First-principles data

Crystal	Symmetry	Case	Theory	Remark	Result
monoclinic ZrO2	P21/c	interstitial O, in its lowest form at each charge	HSE06 hybrid DFT	not checked against measurements	relaxation volume (charge state -2, electron reservoir at the VBM) 1.1 Å3; relaxation volume in charge state -2 with the Fermi level at the conduction band minimum 2.3 Å3; sensitivity of the defect formation energy to biaxial tensile strain in the (001) plane, charge state -2, electron chemical potential at the VBM -18 meV/%; ∂E_form/∂ε for [100] uniaxial loading with free lateral relaxation, tensile strain positive, charge -2, Fermi energy at the VBM 9 meV/%
Mg occupying Al sites at a symmetric tilt boundary in CsCl-type RuAl (Σ = 5, boundary plane (310), tilt axis [001])	-	3.55 solute atoms per nm²	r²SCAN + Landauer transport	this method missed its lab check on pure metals' clean boundaries; may not be converged	solute-induced increase in specific grain boundary resistance 0.080 fΩ m²; area-specific resistance 2.47 fΩ m²; mean electron reflection probability 76.3 %; areal Landauer conductance 0.3090 ×10¹⁵ S/m²
bare TiN(100)	-	tetrakis(dimethylamido)zirconium adsorbed on a full inhibitor layer of acetic acid (bound by AcOH → C2H3O2* + ½ H2; 5.6 per nm²), less one molecule per cell,, 1.78 nm² cell	transition-state theory on rev-vdW-DF2//r²SCAN+rVV10	not checked against measurements; its electronic state is in doubt; with estimated vibrations	activation energy of non-dissociative desorption at 250 °C (Arrhenius) 0.87 eV; log10[k_des,mol (s⁻¹)] at 150 °C 8.6; log10[k_des,mol (s⁻¹)] at 250 °C 10.6; log10[k_des,mol (s⁻¹)] at 350 °C 11.9
gas-phase dissociation PH2(SMe) → PH2 + SMe	-	-	PBE0-D3(BJ)//ωB97X-D3(BJ)	not checked against measurements	bond dissociation energy (BDE) at 0 K 2.69 eV
reaction of aqueous HCl with Ga(OH)2(H2O)-OIn(OH)2(H2O) (a model cluster for oxides of In, Ga, Zn or Sn, including IGZO and ITO) that breaks the Ga-O bond	-	3 further explicit waters, etchant at 1 mol/L, its parts already together, a path on which the metal first binds the new group	PBE0-D3(BJ)/SMD//B3LYP-D4	this method missed its lab check; in ωB97M-V/SMD it lies below a neighboring minimum, so is no barrier from that side; includes the metal's uptake of water; the metal may hold too few waters; forms with a further bridge, which can be much lower, were left out	free energy of the second transition state (Ga–O bond breaking) relative to the isolated reactants at 25 °C -48.7 kJ mol⁻¹
B–N bond cleavage in B(OH)2-NHSiH3 (a cluster model of SiBN) by HF2⁻ in aqueous solution	-	3 further explicit waters, etchant at 1 mol/L, associative path	ωB97M-V/SMD//B3LYP-D4	this method missed its lab check; the change with temperature is unreliable	ΔG‡ at 80 °C (maximum rise in G from the reactants or any prior minimum) 76.8 kJ mol⁻¹; log10 of the Eyring rate constant per bond (s⁻¹) at 80 °C and 1 M etchant 1.5
amorphous In-Ga oxide (In:Ga = 1:1)	-	Ga atom (bonded to 6 O; 3.74 Å from the defect) at an O vacancy holding one H (charge -1; as H on metal; the missing O was bonded to 3 In and 1 Ga; nearest metals Ga at 1.7 Å, In at 1.8 Å, In at 2.5 Å, Ga at 3.6 Å and Ga at 3.7 Å)	r2SCAN meta-GGA	such values missed their lab check; a learned potential made the glass; metals trap two of the electrons, and in HSE06 such forms are almost never as stable as charge +1	C_Q(⁷¹Ga) -14.6 MHz; EFG asymmetry parameter η 0.46
gaseous CoCl3	-	-	PBE0-D3(BJ)	-	μ 0.00 D; HOMO energy level -9.21 eV; computed E_LUMO − E_HOMO 4.16 eV; zero-point vibrational correction 9.9 kJ mol⁻¹; standard molar entropy S°_m(298 K) 339 J/(mol K); wavenumber of the strongest IR-active mode in the harmonic approximation 473 cm^-1